DFT results

crystal & system & method & remark & average energy of the lowest majority-spin Mo d-like level in the conduction band referenced to the VBM [eV] & minimum energy of the lowest spin-majority Mo d level in the CB, measured from the valence band maximum [eV] & top of the lowest Mo d level in the majority-spin channel of the conduction band above the valence band maximum [eV] & occupation of the lowest conduction-band Mo d level in the majority spin channel [%] & share on Mo of the lowest majority-spin Mo d level in the conduction band [%] \\
\hline
MgZnO2 (Pmc21) with Mo on 6.25% of the Mg sites (1.3×10²¹ cm⁻³) & ordered alloy, periodic array of neutral dopants, at the undoped r2SCAN lattice, site symmetry 1, no spin-orbit coupling & HSE06 on r2SCAN geometries & not checked against measurements; another form is close in energy, and other methods may prefer it & 5.34 & 5.33 & 5.36 & 0.0 & 69 \\